DFT-PBEsol predicts that Fe$_{11}$Co (space group P-6m2) has a density of states within about 0.4 eV of the Fermi level of 1.328 states/eV per atom.
DFT-r2SCAN gives the neutral Pd$_{Y}$ defect (site 1 of 2) in Y$_3$RhPd$_2$InSn$_2$ (space group Cm) (27-atom cell) a density of states within about 0.4 eV of the Fermi level of 0.520 states/eV per atom.
When MnGaGe (P4/nmm) is measured, the ordered moment is 1.66 μB (Cu2Sb type, for Mn, M(I) site). BLYP predicts that MnGaGe (space group P4/nmm) has a density of states within about 0.4 eV of the Fermi level of 0.599 states/eV per atom, a spin polarisation near the Fermi level of -37.86 % and a largest spin moment on one atom of 1.727 μB.
DFT-PBEsol gives ScAs (space group P63/mmc) a density of states within about 0.4 eV of the Fermi level of 0.189 states/eV per atom.